Simulation summary

We ran PBEsol on KInSn (space group F4̄3m, no. 216) and found that its volume is 32.7 Å³ per atom.

We ran PBE on CrTi₆C₄Ge (space group P6̄m2, no. 187) and found that its volume is 12.3 Å³ per atom.

When Cd3Hg5S8 (space group P3m1) is calculated with PET-MAD-S 1.6 (machine-learned potential), the volume is 25.9 Å³ per atom.

We ran r2SCAN on CdZnTe₂ (space group R3̄m, no. 166) and found that its volume is 25.8 Å³ per atom.

When Au2SiP2 (space group Cmcm) is calculated with PET-OMAD-S (machine-learned potential), the volume is 19.1 Å³ per atom.

When NaLaZr₂O₆ (space group Fm3̄m, no. 225) is calculated with r2SCAN, the volume is 14.0 Å³ per atom.

When GeGa₂Te₄ (space group R3m, no. 160) is calculated with rev-vdW-DF2, the volume is 27.1 Å³ per atom.

We ran PBEsol on Ga₂Al₄PAs₅ (space group Cm, no. 8) and found that its volume is 22.4 Å³ per atom.

We ran PET-OMat-S (machine-learned potential) on Nb4Pt3P8 (space group P-4m2) and found that its volume is 15.7 Å³ per atom.

We ran PBE+D3(BJ) on In2Ga2SSe3 (space group P3m1) and found that its volume is 26.1 Å³ per atom.

We ran PET-OMat-S (machine-learned potential) on MnOsPtGa (space group R3m, no. 160) (uniaxial strain ∥ [0001]: +1.5%) and found that its volume is 14.5 Å³ per atom.

We ran PET-OMat-S (machine-learned potential) on Zn₂AsI (space group R3m, no. 160) (P = 2 GPa) and found that its volume is 26.8 Å³ per atom.

We ran rigid-ion Morse (force field) on BaSrTi₂O₆ (space group Cm, no. 8) (uniaxial strain ∥ [100]: -0.5%) (remark: doubtful) and found that its volume is 12.4 Å³ per atom.

We ran PBE on SrScFeMnO₆ (space group R3, no. 146) and found that its volume is 11.4 Å³ per atom.

We ran r2SCAN on NaInRe2O8 (space group I-4) and found that its volume is 15.8 Å³ per atom.

When Li₂CdSiSe₄ (space group I4̄, no. 82) is calculated with MACE-MPA-0 (machine-learned potential), the volume is 25.0 Å³ per atom.